Hf$_{6}$SnGeN$_{2}$ (#38) (1 + 1 superlattice) was studied in GGA-PBEsol, where its heat of formation equals -1.2 eV atom⁻¹. Within r²SCAN, Al$_{2}$SbAs (#65) (1 + 1 superlattice) is found to have a heat of formation of -0.3 eV atom⁻¹. Ti$_{2}$MgZnGa$_{2}$ (#187) (1 + 1 superlattice) was studied in r²SCAN, where its heat of formation equals -0.3 eV atom⁻¹. Hf2Zr2C (P4/mmm) (1 + 1 superlattice) was studied in r²SCAN, where its heat of formation equals -0.3 eV atom⁻¹. Within GGA-PBEsol, NbIrSi (#62) is found to have a heat of formation of -0.9 eV atom⁻¹. Within optB88-vdW, Au$_{2}$NiGa (#139) (remark: doubtful: it includes the strain energy of another functional's geometry) is found to have a heat of formation of 0.0 eV atom⁻¹. Within SevenNet-l3i5 (machine-learned potential), ScTiAu$_{2}$ (#25) (1 + 1 superlattice) is found to have a heat of formation of -0.6 eV atom⁻¹. Zr$_{6}$Al$_{2}$BC (#225) (1 + 1 superlattice) was studied in LDA (remark: doubtful: it includes the strain energy of another functional's geometry), where its heat of formation equals -0.4 eV atom⁻¹. Within MS-PBEl, ScSe (#194) (remark: doubtful: it includes the strain energy of another functional's geometry) is found to have a heat of formation of -1.6 eV atom⁻¹. Within r2SCAN+rVV10, Zr$_{2}$Co$_{2}$Ni (#71) (remark: doubtful: it includes the strain energy of another functional's geometry) is found to have a heat of formation of -0.2 eV atom⁻¹. NbTaGa (#194) was studied in SevenNet-0 (machine-learned potential), where its heat of formation equals -0.2 eV atom⁻¹. K6OSeS (P3m1) (superlattice period 1 + 1) was studied in r²SCAN, where its heat of formation equals -1.2 eV atom⁻¹. BaSr$_{3}$In$_{4}$P$_{4}$ (#107) was studied in HSE, where its heat of formation equals -0.8 eV atom⁻¹. Within LAK, BaSrIr$_{2}$ (#26) (remark: doubtful: it includes the strain energy of another functional's geometry) is found to have a heat of formation of -0.4 eV atom⁻¹. Within PET-MAD-S 1.6 (machine-learned potential), SbTeSe (#12) is found to have a heat of formation of -0.2 eV atom⁻¹. Within r²SCAN, Pb$_{2}$HfZrO$_{6}$ (#38) (1 + 1 superlattice) is found to have a heat of formation of -2.8 eV atom⁻¹.